Computed values

Compound & Space group & System & Functional & Remark & Change in work of separation per Zr solute atom vs. the undoped crystal, without surface relaxation [eV] & σ_max of the rigid traction–separation curve (estimated at the r²SCAN peak position) [GPa] & Relative change in peak traction compared with the pure crystal, estimated at the r2SCAN peak opening [%] \\
\hline
Cu & Fm-3m & cleavage through a sheet of Zr on Cu sites in the (100) plane, 3.92 Zr per nm² or 1 per 4 primitive cells of the plane, neutral cell, cut between atomic planes 1.79 Å apart & r2SCAN+rVV10 on r2SCAN geometries & not checked against measurements & -0.04 & 24.3 & -3.8 \\